Calculated properties

When a H interstitial defect in AgCl5Na4 [#87] is calculated with the study of a defect (r2SCAN+rVV10, against HSE06's band edges), the energy of formation of the defect with the Fermi energy at the gap centre, in the growth limit that favours it is 2.60 eV. We ran the study of a defect (r2SCAN+rVV10, against HSE06's band edges) on a Fe substitutional on Si in Ag2MgSiTe4 [#121] and found that its energy of formation of the defect with the Fermi energy at the gap centre, in the growth limit that favours it is 1.06 eV. When a Ga substitutional on Ge in Ge4Se9 [#29] is calculated with the study of a defect (r2SCAN+rVV10, against HSE06's band edges), the energy of formation of the defect with the Fermi energy at the gap centre, in the growth limit that favours it is 0.33 eV. We ran the study of a defect (r2SCAN, against HSE06's band edges, with one trapped carrier's self-interaction removed) on a Ga substitutional on Si in pure-silica zeolite A (SiO2) and found that its energy of formation of the defect with the Fermi energy at the gap centre, in the growth limit that favours it is 1.35 eV and its defect formation energy E_f (most stable site, E_F at mid-gap, growth conditions favoring the defect) is 1.35 eV. When a P substitutional on S in Cd5SSe4 [#156] is calculated with the study of a defect (r2SCAN+rVV10, against HSE06's band edges), the energy of formation of the defect with the Fermi energy at the gap centre, in the growth limit that favours it is 0.83 eV. When a Ge substitutional on Te in OSe3Te [#1] is calculated with the study of a defect (r2SCAN+rVV10, against HSE06's band edges), the energy of formation of the defect with the Fermi energy at the gap centre, in the growth limit that favours it is 1.57 eV. We ran the study of a defect (r2SCAN, against HSE06's band edges) on a Cr substitutional on Te in O41Sr7Te12V4 [#2] and found that its energy of formation of the defect with the Fermi energy at the gap centre, in the growth limit that favours it is 1.49 eV. We ran the study of a defect (r2SCAN+rVV10, against HSE06's band edges, with one trapped carrier's self-interaction removed) on a Na substitutional on Mg in Cd3MgTe4 [#38] and found that its energy of formation of the defect with the Fermi energy at the gap centre, in the growth limit that favours it is 0.51 eV. When a Te vacancy defect in BiInTe [#62] is calculated with the study of a defect (r2SCAN+rVV10, against HSE06's band edges), the energy of formation of the defect with the Fermi energy at the gap centre, in the growth limit that favours it is 1.39 eV. We ran the study of a defect (r2SCAN+rVV10, against HSE06's band edges) on a Co interstitial defect in Hg2MgS3 [#44] and found that its energy of formation of the defect with the Fermi energy at the gap centre, in the growth limit that favours it is 0.85 eV and its interstitial formation energy at mid-gap (elemental reference) is 0.19 eV. We ran the study of a defect (r2SCAN, against HSE06's band edges) on Ca on La's site in LaP7 [P21/c] and found that its energy of formation of the defect with the Fermi energy at the gap centre, in the growth limit that favours it is 0.68 eV. We ran the study of a defect (r2SCAN, against HSE06's band edges) on a P interstitial defect in pyrochlore-type scandium disilicate and found that its energy of formation of the defect with the Fermi energy at the gap centre, in the growth limit that favours it is 6.29 eV and its interstitial formation energy at mid-gap (elemental reference) is 6.29 eV. We ran the study of a defect (r2SCAN, against HSE06's band edges) on a vanadium substitutional on Zr in N2OZr2 [#12] and found that its energy of formation of the defect with the Fermi energy at the gap centre, in the growth limit that favours it is 0.61 eV. When a Mg interstitial defect in 14H-silicon carbide is calculated with the study of a defect (r2SCAN, against HSE06's band edges), the energy of formation of the defect with the Fermi energy at the gap centre, in the growth limit that favours it is 4.62 eV and the interstitial formation energy at mid-gap (elemental reference) is 4.62 eV. When a Cu interstitial defect in Al7GaO12 [#148] is calculated with the study of a defect (r2SCAN, against HSE06's band edges), the energy of formation of the defect with the Fermi energy at the gap centre, in the growth limit that favours it is 5.32 eV and the formation energy of interstitial Cu at mid-gap, referenced to elemental Cu is 5.32 eV. We ran the study of a defect (r2SCAN, against HSE06's band edges) on a P interstitial defect in Ca4O19Ta6 [#197] and found that its energy of formation of the defect with the Fermi energy at the gap centre, in the growth limit that favours it is -3.45 eV and its interstitial formation energy at mid-gap (elemental reference) is -3.78 eV. When a substitutional Ta impurity in open-framework silicon (Si24) is calculated with the study of a defect (r2SCAN, against HSE06's band edges), the energy of formation of the defect with the Fermi energy at the gap centre, in the growth limit that favours it is 4.55 eV and the defect formation energy E_f (most stable site, E_F at mid-gap, growth conditions favoring the defect) is 4.55 eV. When an In substitutional on Mg in magnesium telluride (MgTe) [#216] is calculated with the study of a defect (r2SCAN+rVV10, against HSE06's band edges), the energy of formation of the defect with the Fermi energy at the gap centre, in the growth limit that favours it is 0.35 eV. We ran the study of a defect (r2SCAN, against HSE06's band edges) on a Zn interstitial defect in germanium (Ge) and found that its energy of formation of the defect with the Fermi energy at the gap centre, in the growth limit that favours it is 2.69 eV and its interstitial formation energy at mid-gap (elemental reference) is 2.69 eV. When a Na interstitial defect in BiSb3Te6 [#166] is calculated with the study of a defect (r2SCAN+rVV10, against HSE06's band edges), the energy of formation of the defect with the Fermi energy at the gap centre, in the growth limit that favours it is 0.78 eV and the interstitial formation energy at mid-gap (elemental reference) is -0.98 eV. When a Cr substitutional on Mn in 8-manganese tetraphosphide is calculated with the study of a defect (r2SCAN, against HSE06's band edges), the energy of formation of the defect with the Fermi energy at the gap centre, in the growth limit that favours it is 0.20 eV. We ran the study of a defect (r2SCAN+rVV10, against HSE06's band edges, with one trapped carrier's self-interaction removed) on interstitial As in CsK2Au3Sb2 [R-3m] and found that its energy of formation of the defect with the Fermi energy at the gap centre, in the growth limit that favours it is 1.80 eV and its interstitial formation energy at mid-gap (elemental reference) is 1.63 eV. We ran the study of a defect (r2SCAN+rVV10, against HSE06's band edges) on V on W's site in 2H-WSe2 [P63/mmc] and found that its energy of formation of the defect with the Fermi energy at the gap centre, in the growth limit that favours it is -0.13 eV. When a B substitutional on In in wurtzite indium antimonide is calculated with the study of a defect (r2SCAN+rVV10, against HSE06's band edges), the energy of formation of the defect with the Fermi energy at the gap centre, in the growth limit that favours it is 1.83 eV. We ran the study of a defect (r2SCAN+rVV10, against HSE06's band edges, with one trapped carrier's self-interaction removed) on an Ag substitutional on Mg in CdMg2S2Se [#36] and found that its energy of formation of the defect with the Fermi energy at the gap centre, in the growth limit that favours it is 0.54 eV. When Cd on In's site in In4As3P [Pmm2] is calculated with the study of a defect (r2SCAN+rVV10, against HSE06's band edges), the energy of formation of the defect with the Fermi energy at the gap centre, in the growth limit that favours it is 0.48 eV and the defect formation energy E_f (most stable site, E_F at mid-gap, growth conditions favoring the defect) is 0.48 eV. We ran the study of a defect (r2SCAN+rVV10, against HSE06's band edges) on a Fe substitutional on Sb in S3Sb8Se9 [#2] and found that its energy of formation of the defect with the Fermi energy at the gap centre, in the growth limit that favours it is 0.99 eV. We ran the study of a defect (r2SCAN, against HSE06's band edges) on a H interstitial defect in Ca3O8Ta2 [#88] and found that its energy of formation of the defect with the Fermi energy at the gap centre, in the growth limit that favours it is 0.41 eV. When a Li interstitial defect in N11Si6Y3 [#100] is calculated with the study of a defect (r2SCAN, against HSE06's band edges), the energy of formation of the defect with the Fermi energy at the gap centre, in the growth limit that favours it is -0.27 eV and the interstitial formation energy at mid-gap (elemental reference) is -1.14 eV. When a N substitutional on O in carbon dioxide-I is calculated with the study of a defect (r2SCAN+rVV10, against HSE06's band edges), the energy of formation of the defect with the Fermi energy at the gap centre, in the growth limit that favours it is 3.85 eV. When a S interstitial defect in BaMgO2 [#152] is calculated with the study of a defect (r2SCAN, against HSE06's band edges), the energy of formation of the defect with the Fermi energy at the gap centre, in the growth limit that favours it is 3.44 eV and the interstitial formation energy at mid-gap (elemental reference) is 1.64 eV. We ran the study of a defect (r2SCAN, against HSE06's band edges) on a Ti substitutional on Al in Rh2O3(II)-type alumina and found that its energy of formation of the defect with the Fermi energy at the gap centre, in the growth limit that favours it is 0.83 eV.